When Pb2In2O5 [No. 123] is calculated with PBEsol (remark: doubtful), the mean electronic relative permittivity is 7.754 and the long-wavelength refractive index (mean over directions) is 2.785.
We ran WC on RhCu2Ga [No. 123] and found that its density of states within about 0.2 eV of the Fermi level is 0.227 states/eV per atom and its mean Fermi velocity is 6.641 10⁵ m/s.
When ScHf3N4 [No. 65] is calculated with r²SCAN, the electron-phonon coupling constant λ is 0.648 and the electrons' mean free path at 300 K is 6.135 nm.
We ran rSCAN on CsSbCl6 (caesium hexachloroantimonate) [No. 148] (remark: doubtful: it includes the strain energy of another functional's geometry) and found that its formation energy is -1.30 eV per atom.